Ti2SSeTe2 (Pm); MS-B86bl (remark: doubtful: it includes the strain energy of another functional's geometry); formation energy per atom: -0.98 eV/atom
MgTiCu4In2 (P4/mmm, no. 123); DFT-PBEsol; formation energy per atom: -0.12 eV/atom